DFT results

1. dissociation step *CH$_2$C → *CH$_2$ + *C on the Si-terminated (10$\bar{1}$2) facet of TaSi$_2$: harmonic transition-state theory on r²SCAN+rVV10//rev-vdW-DF2 (remark: the same calculation in rev-vdW-DF2 missed its lab check on barriers; the surface itself rearranges) log10 of the backward rate constant in s⁻¹ (300 °C, per site at unit coverages) 7.7
2. amorphous InGaZnO4, O atom (bonded to 2 In, 1 Ga and 1 Zn at 1.86 to 2.59 Å), defect-free, quenched sample 7: HSE06 on r²SCAN geometries (remark: such values missed their lab check; a learned potential made the glass) quadrupole coupling C_Q of ¹⁷O -2.48 MHz
3. single Ir atom on freestanding 1T-PtS$_2$ monolayer with one S vacancy in the top S layer, where it lands from above, in a periodic sheet of 47 atoms: r²SCAN+rVV10 highest filled level relative to the vacuum (on the atom's side) -6.13 eV, lowest empty level relative to the vacuum (on the atom's side) -5.25 eV
4. clean Si(100)-p(2×2) with buckled dimers, S atom (in OS; bonded to O, and to Si of the surface) of reacted SOCl2 (split into OS (on Si) and 2 × Cl (on Si)), coverage 0.85 per nm²: r²SCAN+rVV10 (remark: other products may be lower) bond length S-O 1.71 Å, bond length S-Si (to the surface) 2.20 Å, height above the adsorbate-free surface's top heavy atom 1.5 Å
5. gaseous Ga(NEtMe)3, name: tris(ethylmethylamido)gallium: B2GP-PLYP-D3(BJ)//ωB97X-D3(BJ) (remark: not checked against measurements) adiabatic ionization energy 7.10 eV, adiabatic electron affinity 0.04 eV, anion vertical detachment energy 1.08 eV
6. LaTe$_3$ [Cmcm, #63], r2SCAN structure, axes a < c < b: r2SCAN meta-GGA (remark: without dispersion, so weakly bound layers or chains may lie too far apart) ballistic conductance per area (across the (001) plane) 0.466 ×10¹⁵ S/m², ballistic conductance per area (across the (100) plane) 0.465 ×10¹⁵ S/m², ballistic conductance per area (across the (010) plane) 0.0227 ×10¹⁵ S/m², ballistic conductance per area (across the (110) plane) 0.459 ×10¹⁵ S/m², ballistic conductance per area (across the (101) plane) 0.387 ×10¹⁵ S/m², ballistic conductance per area (across the (011) plane) 0.460 ×10¹⁵ S/m²
7. the reaction CHNH* → HCN* + H* on Hf/N-terminated HfN(100): optB88-vdW//rev-vdW-DF2 (remark: not checked against measurements; the program warned about an electronic state) reaction energy (each species adsorbed separately) -0.03 eV
8. monoclinic HfO$_2$, sodium replacing hafnium: r²SCAN with HSE06 band edges + a polaron self-interaction correction (remark: a charge may not be stable; such peaks were too low in GaN) emission peak if radiative (electron capture at charge -2) 2.64 eV